Computed values

## ZrSiO4 [I41/amd, #141], (H(i) + Y(Zr)) complex, charge -1, spin 1/2, about C1 symmetry, nucleus: O with 1 Si at 1.61 Å and 2 Zr at 2.18 to 2.20 Å, 2.2 Å from the atom with the most spin
HSE06 results
remark: this charge is never the stable one
isotropic ¹⁷O hyperfine coupling a: 6.00 MHz
axial ¹⁷O hyperfine coupling b (A∥ = a + 2b): -2.17 MHz
net spin on the atom (in its Voronoi cell): 0.046 electrons
net s spin on the atom (in its PAW sphere): -0.001 electrons
net p spin on the atom (in its PAW sphere): 0.003 electrons

## Cu [Fm-3m, #225], Zn-Cl pair (Zn on Cu's site and Cl on Cu's site), 108-site cell, d_pair = 2.87 Å, site-to-site distance 2.53 Å, 4 host neighbors in common
RPBE on rescaled r2SCAN geometries results
remark: the same calculation in r2SCAN missed its lab check on indium's pairs in Cu and Ag
binding energy (positive if they attract): 0.021 eV

## reaction EtCpH* → (EtCp)* + H* on Si-terminated NiSi2(111) precovered with 13.0 Si per nm², 1.15 nm² cell, EtCpH: 1-ethylcyclopentadiene
optB88-vdW//rev-vdW-DF2 results
remark: the same calculation in rev-vdW-DF2 missed its lab check on clean surfaces' barriers; the surface itself rearranges; the barrier may be too high, as the path starts above the reactants' lowest state
activation barrier from the adsorbed reactant: 1.58 eV

## unsupported 6-cation-layer Hf0.5Zr0.5O2 (101) slab cleaved from the tetragonal P42/nmc phase, indexed on a 3.6 × 3.6 × 5.2 Å cell, Hf and Zr in alternate planes, with 2 H2O taken up on each face, doped with 2 N for O and 1 O vacancy per 45 Å² cell, dopants in the second cation layer at the face with the higher vacuum level before doping
PBEsol on r2SCAN+rVV10 geometries results
remark: the same calculation in r2SCAN+rVV10 missed its lab check; includes a lasting rearrangement of the host
segregation energy from the film's middle (negative if favorable): -0.041 eV per N

## Ta4N3 [I4/mmm, #139], Be(i) center, ordered-vacancy NaCl-type structure
RPBE on r2SCAN geometries results
remark: not checked against measurements
solution energy (against bulk Be): 1.28 eV

## substitutional Ta atom in the top layer of Mo(111)
RPBE on rescaled rev-vdW-DF2 geometries results
remark: the same calculation in rev-vdW-DF2 missed its lab check on pure metals
substitution energy (Ta taken from solid Ta, Mo returned to solid Mo): -0.12 eV
segregation energy (from the like site 5.2 Å deep, negative if this site is favored): 0.24 eV

## Al3Sc [Pm-3m, #221], Be(Al) center
RPBE on r2SCAN geometries results
remark: not checked against measurements
solution energy (against bulk Be and bulk Al): 0.68 eV

## HCOOH* → CHOH* + O* on Ir(211) already carrying 1.8 × 10¹⁴ CH2CHCH2/cm², lateral cell area: 1.09 nm²
rev-vdW-DF2 results
remark: not checked against measurements
reaction energy (each species adsorbed separately): -0.50 eV

## Ta2AlC [P63/mmc, #194], Ag diffusion by exchange with a vacancy, replacing aluminum, with an aluminum-site vacancy as its partner
PBEsol on r2SCAN geometries results
remark: not checked against measurements
solute-vacancy binding energy (positive if they attract): -0.10 eV

## gas-phase dissociative ionization e⁻ + SbMe2(OSiMe3) → SbMe(OSiMe3) + CH3⁺ + 2 e⁻
CCSD(T)//ωB97X-D3(BJ) results
remark: not checked against measurements
thermochemical threshold energy at 0 K: 12.34 eV

## cubic Y2O3 [Ia-3], F on O's site next to F on O's site, charge +1, spin 1/2, about C1 symmetry, nucleus: F with 4 Y at 2.28 to 2.49 Å, part of the defect, 2.32 Å from the atom with the most spin
PBEsol on HSE06 geometries results
remark: this charge is never the stable one; in a test radical the isotropic part was over 25% off the all-electron value
isotropic ¹⁹F hyperfine coupling a: 220 MHz
axial ¹⁹F hyperfine coupling b (A∥ = a + 2b): 22.9 MHz

## gaseous InF3(NHMe2), name: (dimethylamine)trifluoroindium
G0W0@ωB97X-D3(BJ)//ωB97X-D3(BJ) results
remark: not checked against measurements
binding energy of occupied level 14 (counted from the highest, with levels of like energy grouped): 25.2 eV
binding energy of occupied level 15 (counted from the highest, with levels of like energy grouped): 25.2 eV
binding energy of occupied level 16 (counted from the highest, with levels of like energy grouped): 30.5 eV
binding energy of occupied level 17 (counted from the highest, with levels of like energy grouped): 34.5 eV